Calculated properties

We ran r²SCAN with HSE06's shift on amorphous aluminum silicon hafnium oxynitride (Al0.37Si0.34Hf0.29O0.797N0.679) (remark: a learned potential made the glass) and found that its calculated E_Tauc is 4.16 eV and its optical constant n at 633 nm is 2.040.

We ran r²SCAN+D3 on amorphous As41S50.7Te8.3 (remark: a learned potential made the glass) and found that its energy of formation (E_form) is -0.0349 eV/atom.

When amorphous Hf0.64La0.18Ba0.11Al0.07O1.77 is calculated with r2SCAN (remark: a learned potential made the glass), the zero-frequency dielectric constant is 18.1.

When amorphous La67Mg23Hf10 oxide is calculated with r2SCAN (remark: a learned potential made the glass), the zero-frequency dielectric constant is 22.6.

We ran r²SCAN with HSE06's shift on amorphous Hf0.79La0.21O1.9 (remark: a learned potential made the glass) and found that its calculated E_Tauc is 5.50 eV and its optical constant n at 633 nm is 2.083.

We ran r2SCAN on amorphous silicon boron oxynitride (Si0.65B0.35O0.875N0.633) (remark: a learned potential made the glass) and found that its zero-frequency dielectric constant is 4.84.

We ran r²SCAN+rVV10 on amorphous Hf0.58Y0.3Al0.12O1.79 (remark: a learned potential made the glass) and found that its volumetric mass density is 7.453 g/cm^3, its elastic modulus is 133 GPa, its mean cation coordination number is 6.10, its mean bond distance is 2.139 Å and its formation energy relative to the pure elements is -3.72 eV/atom.

We ran r²SCAN with HSE06's shift on amorphous La61Hf34Ta5 oxide (remark: a learned potential made the glass) and found that its calculated E_Tauc is 5.19 eV and its optical constant n at 633 nm is 2.094.

When amorphous Nb0.78La0.22O2.28 is calculated with r²SCAN with HSE06's shift (remark: a learned potential made the glass), the calculated E_Tauc is 4.21 eV and the optical constant n at 633 nm is 2.190.

We ran r²SCAN with HSE06's shift on amorphous silicon calcium magnesium oxynitride (Si0.72Ca0.17Mg0.11O0.545N0.784) (remark: a learned potential made the glass) and found that its calculated E_Tauc is 4.86 eV and its optical constant n at 633 nm is 1.845.

We ran r²SCAN+rVV10 on amorphous Ta56Y27Zr17 oxide (remark: a learned potential made the glass) and found that its volumetric mass density is 6.968 g/cm^3, its elastic modulus is 104 GPa, its mean cation coordination number is 6.19, its mean bond distance is 2.106 Å and its formation energy relative to the pure elements is -3.36 eV/atom.

When amorphous Sc0.4Al0.34Hf0.26O1.63 is calculated with r²SCAN+rVV10 (remark: a learned potential made the glass), the volumetric mass density is 5.330 g/cm^3, the elastic modulus is 136 GPa, the mean cation coordination number is 5.50, the mean bond distance is 2.018 Å and the formation energy relative to the pure elements is -3.59 eV/atom.